Computed values

Within r²SCAN, PbCl2-type europium(II) chloride(010) surface (6.6 Å film) is found to have an E_vac − E_VBM of 4.03 eV. Al substituting for Pb in pyrite-type PbO2 (space group Pa-3) (1 in 16) was studied in r2SCAN+rVV10, where its total magnetic moment per cell equals 1.069 μ_B and its max. atomic spin moment ms equals 0.489 μ_B. Within LDA, Sc8Te(10-10) surface (space group P-62m, no. 189) (21.7 Å film) (remark: doubtful: it includes the strain energy of another functional's geometry) is found to have a specific surface energy of 1.57 J/m2. NbSn2TeS3Se2 (space group Cm, no. 8) was studied in rVV10, where its atomic volume equals 26.1 Å³/atom. Within SevenNet-0 (machine-learned potential), Sr substituting for Na in Cs2NaLi3As2 (space group Pm) (1 in 4) is found to have a ΔE_sub of -0.48 eV. Ca_La in La2AgF8 (space group C2/m, no. 12) (1 in 6) was studied in r²SCAN, where its avg. dopant–NN distance (8 neighbors) equals 2.409 Å and its relative change in volume per atom equals -9.707 %. Within PBEsol, a (111) surface slab of YbIn3 (about 8 Å thick, with Sn for the outermost In) (remark: doubtful) is found to have an average nearest-neighbor distance ⟨dNN⟩ of 3.174 Å and a vertical distance between the top and bottom atoms of 5.503 Å. Within r2SCAN+SOC, ordered Hg0.5Zn0.5S(010) surface (space group Pna21, no. 33) (15.9 Å film) is found to have a computed band gap Eg of 1.51 eV. Within r²SCAN, MgY2Sc(110) surface (space group P4mm, no. 99) (7.4 Å film) is found to have an average nearest-neighbor distance ⟨dNN⟩ of 3.127 Å, a height difference between the highest and lowest nuclei in the film of 5.026 Å and a minimum atomic pair distance r_min of 2.957 Å. Within r²SCAN, Rh_Ag in silver tricyanomethanide (AgC4N3) (space group Ima2, no. 46) (16.7% Rh) is found to have a computed maximum bandgap in the neighbourhood of the Fermi energy of 1.615 eV and a computed energy gap between occupied and unoccupied states of 1.615 eV. Within RPA@PBEsol, HfFe5 (space group F-43m, no. 216) (remark: doubtful: it includes the strain energy of another functional's geometry) is found to have a ΔEf of -0.16 eV/atom. Li2ZnSiS4 (space group I-4, no. 82) was studied in r²SCAN, where its ΔEf equals -1.19 eV/atom.